1. α-quartz SiO2 (space group P3221), Sn on Si's site next to interstitial O, charge +2, spin 1, about C1 symmetry, nucleus: O with 2 Si at 1.61 to 1.62 Å, 2.59 Å from the atom with the most spin: HSE06 isotropic ¹⁷O hyperfine coupling a -0.89 MHz, axial ¹⁷O hyperfine coupling b (A∥ = a + 2b) -1.22 MHz, quadrupole coupling eQVzz/h of ¹⁷O -5.45 MHz, field-gradient asymmetry η 0.14, net spin on the atom (in its Voronoi cell) 0.010 electrons, net p spin on the atom (in its PAW sphere) 0.008 electrons
2. monoclinic hafnia (space group P2_1/c), Cr at the Hf position, charge +1, spin 1/2, about C1 symmetry, nucleus: O with 1 Cr at 1.64 Å and 2 Hf at 2.40 to 2.52 Å, 1.64 Å from the atom with the most spin: PBEsol on HSE06 geometries isotropic ¹⁷O hyperfine coupling a 5.20 MHz, axial ¹⁷O hyperfine coupling b (A∥ = a + 2b) -4.51 MHz, quadrupole coupling eQVzz/h of ¹⁷O 0.82 MHz, net spin on the atom (in its Voronoi cell) -0.087 electrons